DFT results

[GGA-PBE] TaWN2 [P-6m2], (11-20) surface, 5.8 Å film: mean distance to the closest neighbouring atom = 2.099 Å, slab thickness d between the centres of the outermost atoms = 4.228 Å, separation of the closest pair of atoms = 2.043 Å
[GGA-PBE] ullmannite-type PdSbS, (001) slab, 6.3 Å thick film: mean distance to the closest neighbouring atom = 2.474 Å, slab thickness d between the centres of the outermost atoms = 4.608 Å, separation of the closest pair of atoms = 2.468 Å
[r²SCAN] wurtzite MgTe [P63mc], (11-20) slab, 6.8 Å thick film: mean distance to the closest neighbouring atom = 2.739 Å, slab thickness d between the centres of the outermost atoms = 4.878 Å, separation of the closest pair of atoms = 2.715 Å
[GGA-PBEsol] wurtzite AlN, (11-20) slab, 9.3 Å thick film: mean distance to the closest neighbouring atom = 1.850 Å, slab thickness d between the centres of the outermost atoms = 7.803 Å, separation of the closest pair of atoms = 1.797 Å